First-principles data

We ran r2SCAN on r2SCAN+rVV10 geometries on a surface Cu atom (bonded to H and 9 Cu; 0.1 Å above the adsorbate-free surface's top heavy atom; one of 3 alike) beside the adsorbed product of the step Et* → CH2=CH2* + H* (earlier: Et is adsorbed alone) on bare Cu(111) slab (coverage 1.14 per nm²) (remark: the product may have lower forms) and found that its Q_Bader of Cu (ground state) is 0.07 e and its final-state Bader charge of Cu, including the core-hole charge is 0.55 e.